When F6GaLiTl2 (Fm-3m) is calculated with r2SCAN meta-GGA, the density is 7.20 g/cm³, the energy above competing phases is 10 meV/atom and the cohesive energy is 4.00 eV/atom.